Simulation summary

According to r2SCAN, a random alloy of ScInGe2O7 in C2/m has a formation energy of -2.3 eV per atom. At the r2SCAN+U level, Al7Bi4CoO18 in #3 shows a formation energy of -2.6 eV per atom. At the r2SCAN level, a randomly mixed alloy of MgxNi1−xS (x = 0.938) in #225 shows a formation energy of -1.6 eV per atom. According to r2SCAN+U+rVV10, a random alloy of VMo0.25P0.75O5 in P4/n has a formation energy of -2.3 eV per atom. According to r2SCAN+U, a randomly mixed alloy of FexAl1−xF3 (x = 0.25) in #167 has a formation energy of -3.6 eV per atom. At the r2SCAN+U level, a randomly mixed alloy of MoxMn1−xO2 (x = 0.25) in #136 shows a formation energy of -1.9 eV per atom. According to r2SCAN, cubic OSZr has a formation energy of -2.8 eV per atom. According to r2SCAN+rVV10, Ba6RhN2 in C2/m has a formation energy of -0.5 eV per atom. At the r2SCAN+U level, a randomly mixed alloy of CaFexMg1−xSi2O6 (x = 0.5) in #15 shows a formation energy of -3.1 eV per atom. At the r2SCAN+rVV10 level, CaO3Sn2 in #62 shows a formation energy of -2.0 eV per atom. According to r2SCAN, CuOSeY in #129 has a formation energy of -2.2 eV per atom. According to r2SCAN+rVV10, Ca3Ir in #63 has a formation energy of -0.3 eV per atom.